DD-PBE0 gives V_O in a-Ga-Zn-O (Ga:Zn = 1:2) (sample average) (remark: a learned potential made the glass; not checked against measurements) a long-range migration barrier from the lowest-energy site, charge state +2 of 1.58 eV. transition-state theory on HSE06-D3(BJ)//r²SCAN+rVV10 gives the reaction Ge2H6(g) → GeH3* + GeH3* (dissociative adsorption) at two neighbouring rebonded atoms at a step's foot (bare Si and bare Si) on otherwise H-covered Si(001)-2×1 with rebonded SB steps (4.73 nm² cell) (remark: r2SCAN+rVV10 missed its lab check on barriers) a log rate (base 10, s⁻¹ per free site) with the gas at 1 Torr as the initial state, at 400 °C of 3.1, a log rate (base 10, s⁻¹ per free site) with the gas at 1 Torr as the initial state, at 600 °C of 2.8, a log rate (base 10, s⁻¹ per free site) with the gas at 1 Torr as the initial state, at 800 °C of 2.6, a log rate (base 10, s⁻¹ per free site) with the gas at 1 Torr as the initial state, at 1000 °C of 2.6, a log10(k/s⁻¹) from the adsorbed state at 400 °C of 9.6 and a log10(k/s⁻¹) from the adsorbed state at 600 °C of 10.2. ωB97X-D3(BJ) predicts that the gas-phase reaction Mo(MeCp)(CO)(NO) + cyclo[NHSiH2NHSiH2] → MoH(cyclo[NSiH2NHSiH2])(MeCp)(CO)(NO) (second reactant: a molecular model of a silazane ring of two Si; surface modeled: silicon nitride) (remark: a structure keeps a stray imaginary mode) has a S(products) − S(reactants) at 298 K and 1 bar of -179.7 J/(mol K) and a ΔZPE_rxn of -2.2 kJ mol⁻¹. HSE06 + Boltzmann transport with a constant relaxation time gives YRhB4 (Pbam) (r2SCAN structure, axes c < a < b) (remark: the same calculation in r2SCAN missed its lab check on Hall coefficients for a constant mean free path; the mean Hall coefficient's sign depends on the scattering that is assumed) a normal Hall coefficient at 295 K (low field along a, negative for n-type conduction) of 3.20 ×10⁻¹⁰ m³/C, an ordinary RH at 295 K (H ∥ b, low-field limit, negative if electron-like) of 8.29 ×10⁻¹⁰ m³/C, a low-field ordinary Hall coefficient RH at 295 K for B ∥ c of -4.20 ×10⁻¹⁰ m³/C and a directional mean of the ordinary Hall coefficient for ωcτ ≪ 1 at 295 K (RH < 0 for electrons) of 2.43 ×10⁻¹⁰ m³/C. r²SCAN+rVV10 predicts that SiCl4 on the hydrogen-terminated diamond (111) surface (one H per top-layer C atom) (1.14 intact molecules per nm²) has a net charge of the adsorbed species by Bader partitioning of -0.01 e and an adsorption-induced change in vacuum level, ΔE_vac of -0.05 eV. HSE06 ΔSCF on r²SCAN geometries predicts that a Ga atom (neighbours O at 1.83, 1.86, 1.91, 1.94 and 2.19 Å; nearest metal Ga at 2.86 Å) in amorphous In-Ga-Zn-O (In:Ga:Zn = 2:2:1) (quenched, defect-free, sample ID 4) (remark: not checked against measurements; a learned potential made the glass) has a ΔEB(Ga 2p) with respect to the pristine-film Ga average of -0.20 eV. ωB97M-V//ωB97X-D3(BJ) predicts that the bimolecular gas-phase exchange HfF4 + BH3 → HfHF3 + BH2F (remark: not checked against measurements) has a ΔrH(298 K) of 62.4 kJ mol⁻¹, a Gibbs free energy change for the reaction at 100 °C and 1 bar of 53.2 kJ mol⁻¹, a Gibbs free energy change for the reaction at 200 °C and 1 bar of 50.9 kJ mol⁻¹, a Gibbs free energy change for the reaction at 300 °C and 1 bar of 48.6 kJ mol⁻¹ and a Gibbs free energy change for the reaction at 400 °C and 1 bar of 46.4 kJ mol⁻¹. a collision-limit estimate on CCSD(T)//PBE0-D3(BJ) gives the gas-phase reaction AlMe2(NHtBu) → AlMe2 + NHtBu (remark: not checked against measurements) a log₁₀ of the upper-bound high-pressure-limit rate coefficient in s⁻¹ at 200 °C of -27.6, a log₁₀ of the upper-bound high-pressure-limit rate coefficient in s⁻¹ at 300 °C of -19.3 and a log₁₀ of the upper-bound high-pressure-limit rate coefficient in s⁻¹ at 400 °C of -13.5. PBEsol on HSE06 geometries gives C at an interstitial site (C_i) in monoclinic ZrO2 (#14) (charge +3, spin 1/2, about C1 symmetry, nucleus: Zr with 7 O at 2.02 to 2.37 Å, 4.56 Å from the atom with the most spin) (remark: this charge is never the stable one; the isotropic part lacks core polarization) a b(⁹¹Zr) (axial hf coupling, A∥ = a + 2b) of -1.14 MHz. ωB97M-V/SMD//B3LYP-D4 with 12 explicit outer waters gives C4H5O4⁻ in water (singlet, protonated at carboxyl O; ligand, in any protonation state: succinate) an average total charge on the outer waters (IAO analysis) of -0.28 e. HSE06 on r²SCAN geometries predicts that an O atom (neighbours Ga at 1.86 Å (which has 3 O), In at 2.09 Å (5 O), In at 2.43 Å (6 O); 2.89 Å from the defect) at interstitial H (charge -1; as H on metal; nearest metals Ga at 1.5 Å, Ga at 3.0 Å, In at 3.0 Å, Ga at 3.1 Å and Ga at 3.2 Å) in indium gallium oxide (amorphous, 3 In per 1 Ga) (remark: such values missed their lab check; a learned potential made the glass; usually not the lowest form at this charge) has a ¹⁷O quadrupole coupling constant (C_Q) of 6.09 MHz and an asymmetry parameter η of the electric field gradient tensor of 0.70. r²SCAN+rVV10//rev-vdW-DF2 predicts that the reaction Ti(N(CH3)2)2N* → Ti(N(CH3)2)2* + N* on N/Ti-terminated TiN(100) (remark: this method puts whole depositions too far uphill) has a surface reaction energy ΔE, each adsorbate in its own cell of 3.07 eV.